First-principles data

crystal	space group	case	experiment	functional	remark	result
rhombohedral Nb-Mo-Al compound Nb3Mo3Al2	R32	+1% biaxial strain in the (0001) plane	-	rSCAN	-	density of states within about 0.2 eV of the Fermi level 0.886 states/eV per atom
cubic In-Bi compound In3Bi	Fm-3m	-	-	r²SCAN	-	density 8.018 g/cm³; mean distance to the nearest neighbour 3.339 Å; lattice constant a 7.711 Å; mean distance from the In site to its 8 nearest neighbours 3.339 Å
KMo2AgC2	P-6m2	-	-	PBE	-	formation energy 0.49 eV/atom
SnSSe	-	2D slab	-	PBEsol	-	mean distance to the nearest neighbour 2.664 Å; height between the outermost atoms 3.313 Å; lattice constant a 3.649 Å; mean distance from the Sn site to its 6 nearest neighbours 2.681 Å
Co3Fe2	C2/m	-	-	LDA (VWN)	-	density of states within about 0.2 eV of the Fermi level 1.401 states/eV per atom; spin polarisation near the Fermi level -7.81 %; largest spin moment on one atom 2.325 μB
rhombohedral ordered In0.2Ga0.8As	R3m	-	-	PET-OMat-S (machine-learned potential)	-	formation energy -0.29 eV/atom
trigonal ordered In0.5Ga0.5Se	P3m1	+3% uniaxial strain along [11-20], other dimensions held	-	HSE06@PBE	-	calculated smallest direct gap 0.701 eV
InBCO	-	2D slab	-	HSE06	doubtful	electron affinity 6.17 eV
hexagonal ordered W0.5Mo0.5C	P6_3/mmc	+1.5% biaxial strain in the (0001) plane, other dimensions held	-	LDA	-	density of states within about 0.2 eV of the Fermi level 0.313 states/eV per atom
cubic perovskite lead metastannate	-	-	-	PBEsol	-	bulk modulus 163 GPa
BaSnCO	P3m1	at 2 GPa	-	PBEsol	-	change in volume -2.620 %
trigonal yttrium cadmium silicide (YCd2Si2)	P-3m1	-	-	LDA	-	formation energy -0.20 eV/atom
tetragonal niobium sulfide (Nb2S5)	I4/mmm	at 4 GPa	-	SCAN	-	density of states within about 0.2 eV of the Fermi level 0.373 states/eV per atom
Si2CGe	Cm	-1% biaxial strain in the (010) plane	-	PBE	doubtful: the k-mesh, or the interpolation on it, may be too coarse	density of states within about 0.2 eV of the Fermi level 0.156 states/eV per atom
hexagonal sodium antimonide	P6_3/mmc	at 8 GPa	Na3Sb (hexagonal, Na3As type, P63/mmc): band gap = 1.1 eV (n-type)	GW (G0W0 from PBE)	-	calculated smallest direct gap 1.872 eV
orthorhombic ordered NbAs0.5P0.5	Imm2	+3% shear strain between [010] and [100]	-	PBEsol	-	energy relative to the unstrained cell 8.804 meV/atom; shear stress 5.743 GPa
zirconium carbosulfide MAX phase	-	-	-	optB86b-vdW	doubtful: it includes the strain energy of another functional's geometry	formation energy -1.54 eV/atom
tetragonal strontium calcium titanium oxide (Sr2CaTi2O7)	I4mm	+2.25% biaxial strain in the (100) plane	-	rigid-ion Morse (force field)	-	volume 13.1 Å³/atom
trigonal ordered Ga0.5In0.5P	P3m1	-	-	PET-OMat-S (machine-learned potential)	-	volume 23.6 Å³/atom
Ge3Si3N8	P-6	+1% biaxial strain in the (0001) plane	-	PBEsol	-	calculated band gap 2.77 eV
hexagonal tantalum tungsten sulfide (TaW3S8)	P-6m2	-	-	GFN1-xTB (tight binding)	-	volume 17.0 Å³/atom
NaW7	P-4m2	-3% biaxial strain in the (110) plane	-	PBE	-	strain normal to the (110) plane 3.648 %
monoclinic bismuth niobium telluride (BiNbTe4)	P2_1/m	-	-	PBEsol	-	volume 28.6 Å³/atom
rhombohedral GeSb2Se4	R-3m	-0.75% biaxial strain in the (0001) plane	-	PBEsol	-	calculated band gap 0.00 eV
tetragonal lead hafnium zirconium oxide (Pb2HfZrO6)	P4/mmm	-	-	PBE	-	volume 14.5 Å³/atom
rhombohedral ordered Nb0.75Ta0.25Co3	R-3m	-	-	SevenNet-0 (machine-learned potential)	-	shear modulus (Hill average) 60.30 GPa; Young's modulus (Hill average) 166.0 GPa; elastic constant C11 317.5 GPa; elastic constant C12 184.1 GPa; elastic constant C13 170.6 GPa; elastic constant C33 329.8 GPa
monoclinic lead cadmium selenide (PbCdSe2)	Cm	-	-	HSE06@PBE	-	calculated band gap 0.38 eV
orthorhombic InAlAsSb	Pmm2	-1% biaxial strain in the (001) plane	-	PET-MAD-S 1.6 (machine-learned potential)	-	lowest optical phonon at the zone centre (negative if imaginary) 58.82 cm⁻¹
orthorhombic Hf2GeSiO8	Pmmm	-	-	PBE	-	hole mass (harmonic mean over directions) 2.157 m_e
orthorhombic Ru-Ir compound Ru3Ir	Pmm2	-	-	SevenNet-0 (machine-learned potential)	-	formation energy -0.04 eV/atom
tetragonal hafnium silicon selenide	P4/nmm	+1% biaxial strain in the (001) plane	-	r²SCAN	doubtful	energy relative to the unstrained cell 2.321 meV/atom
rhombohedral hafnium niobium vanadium carbide (HfNb2VC4)	R3m	-	-	AM05	-	density of states within about 0.2 eV of the Fermi level 0.412 states/eV per atom